La4Bi2PSe [No. 10] / r2SCAN+rVV10 / mean Bader basin volume (La): 24.1 Å³ / mean Bader basin volume (Bi): 44.5 Å³ / mean Bader basin volume (P): 35.0 Å³ / mean Bader basin volume (Se): 34.9 Å³
2H-GdI2 / r2SCAN+rVV10 / distance to the next valence band of its spin: 2.61 eV
ordered Zr0.5Ti0.5Co2 [No. 216] / DFT-r2SCAN / permittivity at 633 nm (ε1): -3.3 / permittivity at 633 nm (ε2): 26
La4SnBiTe2 [No. 10] / r2SCAN+rVV10 / unscreened plasma energy of free electrons: 3.01 eV / lowest plasmon: 0.78 eV / width of clear window above plasmon: 0.00 eV / sunlight absorbed by an opaque piece: 64 % / daylight through a 10 nm film: 40 % / width of hyperbolic range: 0.00 eV
Sr2InSnN [No. 11] / r2SCAN+rVV10 / plasma frequency: 0.51 eV / rms Fermi velocity: 2.61 ×10⁵ m/s / resistivity times mean free path: 592 ×10⁻¹⁶ Ω m² / lowest plasma frequency: 0.24 eV / highest plasma frequency: 0.78 eV / resistivity times mean free path along best axis: 308 ×10⁻¹⁶ Ω m²
Zr4Ni2S [C2/m] / DFT-r2SCAN / electrons per atom (filled shells, Zr 4d): 3.1 / band centre from the Fermi level (filled shells, Zr 4d): -2.06 eV / electrons per atom (filled shells, Ni 3d): 8.8 / band centre from the Fermi level (filled shells, Ni 3d): -2.33 eV / electrons per atom (filled shells, S 3p): 4.4 / band centre from the Fermi level (filled shells, S 3p): -5.83 eV
CaRhSi2 [No. 62] / DFT-r2SCAN / unscreened plasma energy of free electrons: 3.31 eV / least unscreened plasma energy over polarisations: 2.25 eV / lowest plasmon: 16.41 eV / plasmonic quality −ε1/ε2 at 633 nm: 0.26 / sunlight absorbed by an opaque piece: 44 % / daylight through a 10 nm film: 30 %
Rb2PbGeO4 [No. 59] / r2SCAN + spin-orbit coupling / valence spin splitting: 0.00 meV / valence spin splitting coefficient α: 0.00 eV Å / conduction spin splitting: 0.00 meV / conduction spin splitting coefficient α: 0.00 eV Å
Cs2KNpO5 [Immm] / DFT-r2SCAN / electron density of states mass: 41 m_e / effective density of conduction states at 300 K: 6.7e+21 per cm³ / distance to the next conduction band: 0.62 eV / hole mass: 3.1 m_e / hole density of states mass: 4.9 m_e / effective density of valence states at 300 K: 2.7e+20 per cm³
Sr4AlRuO8 [Cmmm] / r2SCAN shifted to the HSE06 gap / refractive index at long wavelengths: 2.15 / electronic permittivity: 4.61 / refractive index at 589 nm: 2.31 / birefringence at long wavelengths: 0.092 / birefringence at 589 nm: 0.192 / onset of direct absorption at 1 per μm: 2.73 eV
TaW2Si6 [No. 21] / DFT-r2SCAN / computed band gap: 0.0 eV
CaFeSi3 [No. 107] / DFT-r2SCAN / mean Bader charge (Ca): 1.35 e / mean Bader charge (Fe): -0.73 e / mean Bader charge (Si): -0.21 e
WNi4Pd [No. 216] / DFT-r2SCAN / mean Bader basin volume (W): 14.3 Å³ / mean Bader basin volume (Ni): 10.3 Å³ / mean Bader basin volume (Pd): 15.0 Å³
Be2Am2GeO7 [P-421m] / DFT-r2SCAN (remark: One compound that might be among its lowest competing phases, Am2Ge2O7 (structure by analogy, space group P-1, with 132 atoms in its primitive cell), went uncalculated, so the energy above the hull may be too low) / energy above hull: 0.0 meV/atom
CuRhF5 [No. 15] / r2SCAN+U+rVV10 / field gradient Vzz (Cu): -23.1 ×10²¹ V/m² / field gradient's asymmetry (Cu): 0.30 / quadrupole coupling size (Cu): 123 MHz / highest NQR line (Cu): 62.3 MHz / field gradient Vzz (Rh): 3.79 ×10²¹ V/m² / field gradient's asymmetry (Rh): 0.25
Sr3Ta2O8 [No. 15] / DFT-r2SCAN / volume: 15 Å³/atom